{"compound": "tungsten carbide (WC)", "space_group": "P6̄m2", "system": "Pd solute, chemical potentials bounded by the elemental phases or spontaneous vacancy formation, competing compounds not considered", "method": "optB86b-vdW on r2SCAN geometries", "remark": "the same calculation in r2SCAN missed its lab check", "equilibrium Ea for W-vacancy-assisted diffusion from the ground-state site, W-rich [eV]": 9.57, "equilibrium activation energy for diffusion by the W vacancy mechanism, relative to its most stable site (C-rich limit) [eV]": 9.08}